- clean Y2O3(111) surface of the bixbyite phase, top Y atom (originally bonded to 5 O) carrying 2 hfac (the surface has 2 H on its O atoms), 1.94 nm² slab cell: r2SCAN+rVV10 (remark: a state may be metastable) net Bader charge on the Y atom 2.24 e, Q_Bader(ligands, total) -1.86 e, Y atom outward displacement 0.10 Å, shortest bond length between the Y atom and the surface 2.19 Å, remaining surface coordination of the Y atom, ligands excluded 5